Computed values

formula & symmetry & case & functional & remark & result \\
\hline
Ti$_2$CN & I4$_1$/amd & diffusion of interstitial Au, an ordered alloy & r2SCAN & not checked against measurements & migration barrier E$_m$ (∥ [100]) 2.36 eV; 3D migration barrier 2.38 eV; highest saddle-point energy along the Au diffusion path relative to bulk Au 12.85 eV; true interstitial energy above the ground-state configuration on a host lattice site 1.65 eV; diffusion barrier between interstitial sites, excluding paths that rest on a host atom's site 0.72 eV \\
ruthenium aluminide & Pm$\bar{3}$m & vacancy-mediated Re diffusion, starting from Re on Ru's site and a vacancy of Ru, whose lowest pair has Re moved to Al's site & PBEsol on r²SCAN geometries & not checked against measurements; an upper bound; activation energies built on it missed their lab check & 3D migration barrier 2.38 eV; energy of the highest solute–vacancy exchange transition state above the lowest-energy solute–vacancy pair 2.18 eV \\
molybdenum monocarbide & P$\bar{6}$m2 & diffusion of interstitial Mg & RPBE on r²SCAN geometries & not checked against measurements & E$_m$ in the (001) plane 1.33 eV; upper bound on the 3D migration barrier 3.45 eV; highest saddle-point energy along the Mg diffusion path relative to bulk Mg 9.37 eV \\
tantalum hemicarbide & P$\bar{3}$m1 & diffusion of interstitial Sn & RPBE on r²SCAN geometries & not checked against measurements & E$_m$ in the (001) plane 2.90 eV; upper bound on the 3D migration barrier 3.67 eV; highest saddle-point energy along the Sn diffusion path relative to bulk Sn 11.57 eV \\